According to optB88-vdW//rev-vdW-DF2, surface-bound BH on the (321) facet of molybdenum (in-plane cell area 1.11 nm²) has an E_form per adsorbate (mean, 0.9 nm⁻², reference states BH3(g), H2(g)) of -1.91 eV, an E_form per adsorbate (mean, 2.7 nm⁻², reference states BH3(g), H2(g)) of -1.92 eV, an E_form per adsorbate (mean, 5.4 nm⁻², reference states BH3(g), H2(g)) of -1.88 eV, an E_form per adsorbate (mean, 8.1 nm⁻², reference states BH3(g), H2(g)) of -1.80 eV, an E_form per adsorbate (mean, 10.8 nm⁻², reference states BH3(g), H2(g)) of -1.78 eV and an E_form per adsorbate (mean, 13.5 nm⁻², reference states BH3(g), H2(g)) of -1.73 eV.